First-principles data

Within PBEsol, for the best-conducting or the mean polarisation, Na3SrNiGe (P4/nmm) (wavelength: 633, thickness: 10) is found to have a lowest plasmon energy (best-conducting or mean polarization) of 5.35 eV.